Computed values

Crystal, Space group, Method, Occupation n_5p per Ba atom, Ba 5p-band center vs. EF (occupied states) [eV], Occupation n_4d per Pd atom, Pd 4d-band center vs. EF (occupied states) [eV], Occupation n_3d per Cu atom, Cu 3d-band center vs. EF (occupied states) [eV]
Ba3CuPd2, Pnma, DFT (r2SCAN), 6.0, -14.14, 9.7, -2.70, 9.8, -2.75